Simulation summary

Within rev-vdW-DF2, the reaction cyclo[CH2CH2CH2CH2CH]* → cyclo[CH2CH2CH2CHCH]* + H* on Al/Co-terminated CoAl(110) (remark: this method missed its lab check) is found to have an activation barrier from the adsorbed reactant of 0.03 eV. Within HSE06, a near-interface Si dangling bond with three Si back-bonds at Si2N2O/Si(001) (1.0 Å into the Si from interface 2, total charge +1, reaction: Si-H → bare Si + H in a nearby bond) (remark: one path at one site in one model; the products have a lower arrangement; this method missed its lab check) is found to have a reverse barrier of 0.44 eV.